{"formula": "B4 zinc oxide", "case": "Ag_Zn-Zn_i pair, charge +1", "xc": "DFT (r2SCAN)", "⟨q_Bader⟩ over 2 Zn atoms at 3.3 Å from the defect centre [e]": 1.26, "⟨q_Bader⟩ over 2 Zn atoms at 3.5 Å from the defect centre [e]": 1.25, "⟨q_Bader⟩ over 2 O atoms at 3.6 Å from the defect centre [e]": -1.26, "Bader charge of one Zn atom 3.7 Å from the defect center [e]": 1.26}
{"formula": "amorphous InGaZnO4 with 6.9 OH groups/nm²", "case": "surface Zn atom (bonded to 4 O; 1.0 Å below the adsorbate-free surface's top heavy atom; one of 2 alike) beside intact adsorbed SiF4, coverage 0.86 per nm²", "xc": "r2SCAN on r2SCAN+rVV10 geometries", "remark": "one small patch, and a learned potential made the glass; the surface is metastable, as it has a lower form; a bond of the surface opens", "ground-state partial charge on Zn from Bader analysis [e]": 1.34, "final-state partial charge on Zn from Bader analysis, including the charge of the core hole [e]": 1.94, "range of initial-state Zn 2p3/2 core-level shifts among like atoms (max − min) [eV]": 0.32}
{"formula": "zinc interstitial in amorphous AlN", "case": "charge 0, mean over cells", "xc": "DFT (r2SCAN)", "remark": "a learned potential made the glass; charge or spin leaves the guest in some cells", "atoms-in-molecules charge of Zn at the migration TS [e]": 1.02, "total spin moment at the transition state (TS) of the hop [Bohr magnetons]": 0, "shortest interatomic distance to Zn at the migration transition state [Å]": 1.87, "strain energy of the glass at the transition state of migration [eV]": 7.28}
{"formula": "one Zn atom on free-standing monolayer 1H-WS2 with two neighbouring S vacancies in the upper face", "case": "where it lands from below", "xc": "r2SCAN+rVV10", "net Bader charge of Zn [e]": 0.07, "Hirshfeld moment on Zn [Bohr magnetons]": 0.00, "total magnetisation [Bohr magnetons]": 0, "nearest-neighbor Zn–S distance [Å]": 3.31}